DFT results

* MgYAu2 (space group P4/mmm): OFR2 near-Fermi-level density of states (DOS, window half-width ≈ 0.4 eV) 0.489 states/eV per atom
* Sn2SiGe3 (space group I-4m2): r2SCAN mean atomic volume 26 Å3/atom
* BaInTaO5 (space group C2/c): MACE-MPA-0+D3(BJ) (machine-learned potential) (remark: without LO-TO splitting) ω_max(Γ) 833 1/cm
* TaPO5 (space group P4/nmm): optB88-vdW ΔH_f -2.8 eV per atom
* Ag2B2TeSe3 (space group P1): GW (G₀W₀@PBE) calculated energy band gap 2.1 eV
* YTaN2O (space group Pmc21): PBEsol mean atomic volume 13 Å3/atom
* LaPtBi (space group P63mc), neutral lanthanum vacancy, calculated in a cell of 54 atoms: r2SCAN+SOC near-Fermi-level density of states (DOS, window half-width ≈ 0.4 eV) 0.267 states/eV per atom
* Ca2Rh6B (space group Fm-3m), (111) surface, 9.3 Å film: PBEsol near-Fermi-level density of states (DOS, window half-width ≈ 0.2 eV) 0.739 states/eV per atom
* URu2Si2 (space group I4/mmm), (100)-oriented surface, slab thickness = 8.2 Å: PBEsol (remark: not the ground state) surface energy σ 2.5 J m-2
* Ta5Pd (space group P4/mmm): HSE06 near-Fermi-level density of states (DOS, window half-width ≈ 0.4 eV) 0.769 states/eV per atom
* GaAlS3 (space group Cmc21), isolated sheet, 1-layer-thick film: HSEsol electron affinity χ 3.5 eV
* BaIn2Ga2 (space group I4/mmm): OFR2 (remark: doubtful: it includes the strain energy of another functional's geometry) ΔH_f -0.5 eV per atom
* stibnite Sb2S3, bromine substituting for sulfur (3-fold site), sublattice concentration 1/24: rVV10 energy of substitution 0.0 eV
* Sc2AsSe (space group R-3m), (11-20)-oriented surface, slab thickness = 7.6 Å: HSE06 calculated energy band gap 0.0 eV
* Rb2TeO2F4 (space group I4/m), (101)-oriented surface, slab thickness = 15.3 Å: r2SCAN+D4 surface energy σ 0.2 J m-2
* Cs2AgCuBr6 (space group I4/mmm): r2SCAN mean atomic volume 32 Å3/atom
* La2BiTe (space group R-3m): PBEsol near-Fermi-level density of states (DOS, window half-width ≈ 0.4 eV) 0.487 states/eV per atom
* In2Ga2Al3As7 (space group Cm), neutral gallium-on-aluminum antisite defect (site 3 of 3), calculated in a cell of 56 atoms: vdW-DF3-opt1 calculated energy separation between the highest filled and lowest empty states 0.112 eV
* LaYAg2 (space group Fm-3m), (110)-oriented surface, slab thickness = 7.8 Å: r2SCAN mean nearest-neighbour distance 3.105 angstrom, geometric slab thickness excluding atomic radii 5.489 angstrom, minimum nearest-neighbour distance 3.030 angstrom
* K4CuAgSb2 (space group C2/m): PBEsol ΔH_f -0.3 eV per atom
* Au8AgIn2 (space group Immm): HSE06 near-Fermi-level density of states (DOS, window half-width ≈ 0.4 eV) 0.276 states/eV per atom
* Ag2Zn3Ga2 (space group C2/m): r2SCAN cell length a 8.597 angstrom, cell length b 3.802 angstrom, c-axis lattice parameter 6.914 angstrom, ρ 8.107 g/cc, mean nearest-neighbour distance 2.664 angstrom, conventional unit-cell parameter β 91.84 deg
* NaCl-type CeO, (001)-oriented surface, slab thickness = 9.8 Å: HSE06 near-Fermi-level density of states (DOS, window half-width ≈ 0.2 eV) 0.622 states/eV per atom
* CaAl2O4 (space group P21/m), vanadium substituting for calcium, sublattice concentration 1/4: r2SCAN+rVV10 net spin magnetization integrated over the cell 3 Bohr magnetons, maximum site-projected spin moment 2.444 Bohr magnetons
* Pt8Ag (space group P-31m): MS1 calculated energy band gap 0.0 eV
* alpha-Al: r2SCAN calculated energy band gap 0.0 eV; vs observed: band gap 0 eV (a metal, no gap)
* YbPdIr (space group Imma): optB88-vdW (remark: doubtful: it includes the strain energy of another functional's geometry) mixing energy relative to YbIr2 and YbPd2 in the Fd-3m structure 31.83 meV per atom
* V2CoPd (space group P4/mmm), Ag substituting for Pd, 1 in 8: PBEsol near-Fermi-level density of states (DOS, window half-width ≈ 0.4 eV) 1.070 states/eV per atom
* HfZr2CN2 (space group I4/mmm), (110)-oriented surface, slab thickness = 11.4 Å: HSE06 near-Fermi-level density of states (DOS, window half-width ≈ 0.2 eV) 0.210 states/eV per atom
* Bi6O3GeS5 (space group Cm), close pair: r2SCANh (remark: doubtful: it includes the strain energy of another functional's geometry) pair binding energy (negative = bound) -1.235 eV
* Ta5MoN6 (space group P-6), neutral tantalum vacancy (site 1 of 4), 36-site supercell, all Δμ = 0 relative to the elemental phases: PET-OMat-S (machine-learned potential) E_form 3.1 eV
* Ti2Ni3Si4 (space group P21/c), zirconium substituting for titanium, sublattice concentration 1/8: LDA (remark: doubtful: it includes the strain energy of another functional's geometry) energy of substitution -0.3 eV